Calculated properties

RbKIn2Pb2 [P4mm] | r2SCAN | average QTAIM charge of Rb: 0.70 e | average QTAIM charge of K: 0.74 e | average QTAIM charge of In: -0.02 e | average QTAIM charge of Pb: -0.70 e
K3Sr2NpO6 [C2/m] | r2SCAN+U | average QTAIM charge of K: 0.81 e | average QTAIM charge of Sr: 1.56 e | average QTAIM charge of Np: 2.59 e | average QTAIM charge of O: -1.36 e
Rh3AuB [R-3m] | r2SCAN | average QTAIM charge of Rh: -0.02 e | average QTAIM charge of Au: -0.20 e | average QTAIM charge of B: 0.26 e
CaCuSn2 [P21/m] | r2SCAN | average QTAIM charge of Ca: 1.42 e | average QTAIM charge of Cu: -0.47 e | average QTAIM charge of Sn: -0.48 e
Pb5S2I6 [C2/m] | r2SCAN+rVV10 | average QTAIM charge of Pb: 1.03 e | average QTAIM charge of S: -0.95 e | average QTAIM charge of I: -0.54 e
Cs4ThMo4O16 [P2/c] | r2SCAN | average QTAIM charge of Cs: 0.90 e | average QTAIM charge of Th: 2.93 e | average QTAIM charge of Mo: 2.70 e | average QTAIM charge of O: -1.08 e
TbCo9Si2 [I41/amd] | r2SCAN | average QTAIM charge of Tb: 1.64 e | average QTAIM charge of Co: -0.22 e | average QTAIM charge of Si: 0.15 e
CaAu4Zn9 [I4/mcm] | r2SCAN | average QTAIM charge of Ca: 1.51 e | average QTAIM charge of Au: -0.97 e | average QTAIM charge of Zn: 0.26 e
Zr2CoIrBi2 [Pm] | r2SCAN | average QTAIM charge of Zr: 1.57 e | average QTAIM charge of Co: -0.91 e | average QTAIM charge of Ir: -1.66 e | average QTAIM charge of Bi: -0.29 e
C14H14N4O3S [P21] | r2SCAN+rVV10 | average QTAIM charge of C: 0.44 e | average QTAIM charge of H: 0.21 e | average QTAIM charge of O: -1.27 e | average QTAIM charge of N: -1.34 e | average QTAIM charge of S: -0.04 e
Ca2Au2Sn [P4/mbm] | r2SCAN | average QTAIM charge of Ca: 1.41 e | average QTAIM charge of Au: -1.19 e | average QTAIM charge of Sn: -0.44 e
wolframite-type MnReO4 [P2/c] | r2SCAN+U | average QTAIM charge of Mn: 1.65 e | average QTAIM charge of Re: 2.79 e | average QTAIM charge of O: -1.11 e
Ti3SbS8 [R-3m] | r2SCAN+rVV10 | average QTAIM charge of Ti: 1.87 e | average QTAIM charge of Sb: 1.61 e | average QTAIM charge of S: -0.90 e
Mn2Pd4GaSn [R-3m] | r2SCAN | average QTAIM charge of Mn: 0.90 e | average QTAIM charge of Pd: -0.69 e | average QTAIM charge of Ga: 0.49 e | average QTAIM charge of Sn: 0.46 e
RbNpF6 [R-3] | r2SCAN+U | average QTAIM charge of Rb: 0.94 e | average QTAIM charge of Np: 3.04 e | average QTAIM charge of F: -0.66 e
Na3CrO4 [P21] | r2SCAN+U | average QTAIM charge of Na: 0.88 e | average QTAIM charge of Cr: 2.09 e | average QTAIM charge of O: -1.18 e